{"compound": "WTl₃O₃F₃", "space_group": "R3, no. 146", "method": "r2SCAN shifted to the HSE06 gap", "E_onset (direct absorption, α = 1/μm) [eV]": 4.76, "computed absorption threshold measured from the band-gap energy [eV]": 0.45, "E_onset (direct absorption, α = 10/μm) [eV]": 4.78, "absorption coefficient at 589 nm from direct transitions [per μm]": 0.00, "ideal solar cell efficiency for a 0.5 μm thick absorber with direct absorption only [%]": 0.0}